Calculated properties

RPBE gives Si diffusion in the Σ9 symmetric tilt grain boundary of fcc Ir with (221) boundary plane and [1-10] tilt axis (remark: the same calculation in r2SCAN missed its lab check) an Ea along [1-10], with any defect formation energy included of 0.88 eV, an Ea along [11-4], with any defect formation energy included of 2.68 eV, an activation energy in the easiest direction minus the bulk value of -2.10 eV and a Qgb − Qv + E_seg (minimum over directions, E_seg < 0 for segregation) of -2.77 eV.

RPBE predicts that Ni grain-boundary diffusion in the (11-24)[1-100] symmetric tilt GB of HCP Ru (remark: the same calculation in r2SCAN missed its lab check) has an Ea along [1-100], with any defect formation energy included of 2.32 eV, an Ea along [22-4-3], with any defect formation energy included of 2.02 eV, an activation energy in the easiest direction minus the bulk value of -2.50 eV and a Qgb − Qv + E_seg (minimum over directions, E_seg < 0 for segregation) of -2.84 eV.

RPBE predicts that In migration along the Σ5 (310)[001] symmetric tilt grain boundary in fcc Rh (remark: the same calculation in r2SCAN missed its lab check; may depend on the cell's width) has an Ea along [001], with any defect formation energy included of 1.84 eV, an Ea along [1-30], with any defect formation energy included of 2.07 eV, an activation energy in the easiest direction minus the bulk value of -1.33 eV and a Qgb − Qv + E_seg (minimum over directions, E_seg < 0 for segregation) of -2.01 eV.

RPBE predicts that Cl diffusion along the Σ13 (431)[-111] symmetric tilt grain boundary in fcc Cu (remark: the same calculation in r2SCAN missed its lab check) has an Ea along [-111], with any defect formation energy included of 1.11 eV and an Ea along [2-57], with any defect formation energy included of 1.11 eV.